Computed values

LAK on r²SCAN geometries gives an O atom (bonded to 2 In and 2 Zn at 1.95 to 2.31 Å) in amorphous indium gallium zinc oxide with an atomic ratio of In:Ga:Zn = 1:1:4 (no defects, quench #1) (remark: such values missed their lab check; a learned potential made the glass) a ¹⁷O QCC (C_Q) of 2.38 MHz.